First-principles data

Formula & System & Functional & Remark & Result \\
\hline
gaseous CuBr2 & name: copper dibromide & ωB97X-D3(BJ) & - & ZPVE 0.043 eV \\
gaseous AlCl(NHtBu)⁻ & singlet, anion of: (tert-butylamido)chloroaluminium & ωB97X-D3(BJ) & - & ZPVE 3.782 eV \\
gaseous SnH2(OMe2) & name: (dimethyl ether)dihydridotin & ωB97X-D3(BJ) & - & ZPVE 2.569 eV \\
gaseous GaH2(OMe) & name: dihydrido(methoxo)gallium & ωB97X-D3(BJ) & - & ZPVE 1.512 eV; lowest harmonic vibrational wavenumber 107 cm^-1; maximum harmonic vibrational wavenumber 3092 cm^-1 \\
gaseous MoCp2(OMe)2⁻ & quartet, rearranged, anion of: bis(cyclopentadienyl)dimethoxomolybdenum & ωB97X-D3(BJ) & a ground state's spin is unsure & ZPVE 6.777 eV \\
gaseous Al(allyl)2⁺ & singlet, cation of: bis(allyl)aluminium & ωB97X-D3(BJ) & - & ZPVE 3.840 eV \\
gaseous TiCl(OH)2⁺ & singlet, cation of: chlorodihydroxotitanium & ωB97X-D3(BJ) & - & ZPVE 0.742 eV; lowest harmonic vibrational wavenumber 99 cm^-1; maximum harmonic vibrational wavenumber 3847 cm^-1 \\
gaseous GeCp2 & name: bis(cyclopentadienyl)germanium & ωB97X-D3(BJ) & - & ZPVE 4.563 eV \\
gaseous P(NCO)3⁻ & doublet, anion of: tris(isocyanato)phosphine & ωB97X-D3(BJ) & - & ZPVE 1.115 eV \\
gaseous FeI2(CO)3⁺ & doublet, rearranged, cation of: tricarbonyldiiodoiron & ωB97X-D3(BJ) & a ground state's spin is unsure; lacks the spin-orbit correction & ZPVE 0.692 eV \\
gaseous ZnEt(OEt)⁻ & doublet, anion of: ethoxo(ethyl)zinc & ωB97X-D3(BJ) & the ion is at best metastable & ZPVE 3.597 eV \\
gaseous SiCl2(NMe3) & name: dichloro(trimethylamine)silicon & ωB97X-D3(BJ) & - & ZPVE 3.489 eV \\
gaseous PtOBr & name: bromooxoplatinum & ωB97X-D3(BJ) & a ground state's spin is unsure & ZPVE 0.079 eV \\
gaseous AlMe3(CO)⁺ & doublet, cation of: carbonyltrimethylaluminium & ωB97X-D3(BJ) & - & ZPVE 3.062 eV \\
gaseous Au(PMe3)⁺ & singlet, cation of: (trimethylphosphine)gold & ωB97X-D3(BJ) & - & ZPVE 3.155 eV \\
gaseous TiH2Cl⁻ & triplet, anion of: chlorodihydridotitanium & ωB97X-D3(BJ) & - & ZPVE 0.256 eV \\
gaseous Si(O)Me2 & name: dimethyloxosilicon & ωB97X-D3(BJ) & - & ZPVE 2.096 eV \\
gaseous Nb(NtBu)Cl2⁺ & singlet, cation of: (tert-butylimido)dichloroniobium & ωB97X-D3(BJ) & - & ZPVE 3.546 eV \\
gaseous ZrCl(OMe)3⁺ & doublet, cation of: chlorotrimethoxozirconium & ωB97X-D3(BJ) & - & ZPVE 3.364 eV \\
gaseous TiF4(thf)⁻ & doublet, anion of: tetrafluoro(tetrahydrofuran)titanium & ωB97X-D3(BJ) & - & ZPVE 3.464 eV \\
gaseous HfF4(SMe2) & name: (dimethyl sulfide)tetrafluorohafnium & ωB97X-D3(BJ) & - & ZPVE 2.346 eV \\
gaseous SnMe2(vinyl)⁺ & singlet, cation of: dimethyl(vinyl)tin & ωB97X-D3(BJ) & - & ZPVE 3.124 eV \\
gaseous GaMe(NMe2)2⁻ & doublet, anion of: bis(dimethylamido)(methyl)gallium & ωB97X-D3(BJ) & the ion is at best metastable & ZPVE 5.371 eV \\
gaseous C2H4⁺ & doublet, cation of: ethylene & ωB97X-D3(BJ) & - & ZPVE 1.337 eV; lowest harmonic vibrational wavenumber 548 cm^-1; maximum harmonic vibrational wavenumber 3242 cm^-1 \\
gaseous ZrCl4(NCMe) & name: (acetonitrile)tetrachlorozirconium & ωB97X-D3(BJ) & - & ZPVE 1.427 eV \\
gaseous Pt(OH)⁺ & triplet, cation of: hydroxoplatinum & ωB97X-D3(BJ) & - & ZPVE 0.328 eV \\
gaseous Mg(NMe2) & name: (dimethylamido)magnesium & ωB97X-D3(BJ) & - & ZPVE 2.209 eV \\
gaseous Ni(EtCp)⁺ & triplet, cation of: (ethylcyclopentadienyl)nickel & ωB97X-D3(BJ) & a ground state's spin is unsure & ZPVE 3.857 eV \\
gaseous TaMeCl4⁺ & doublet, cation of: tetrachloro(methyl)tantalum & ωB97X-D3(BJ) & - & ZPVE 1.089 eV \\
gaseous SnCl(OH)3⁺ & doublet, cation of: chlorotrihydroxotin & ωB97X-D3(BJ) & - & ZPVE 1.120 eV; lowest harmonic vibrational wavenumber 105 cm^-1; maximum harmonic vibrational wavenumber 3835 cm^-1 \\
gaseous AlMe2(SiH3)⁻ & doublet, anion of: dimethyl(silyl)aluminium & ωB97X-D3(BJ) & - & ZPVE 2.559 eV \\
gaseous GeHMe⁺ & doublet, cation of: hydrido(methyl)germanium & ωB97X-D3(BJ) & - & ZPVE 1.135 eV; lowest harmonic vibrational wavenumber 134 cm^-1; maximum harmonic vibrational wavenumber 3203 cm^-1 \\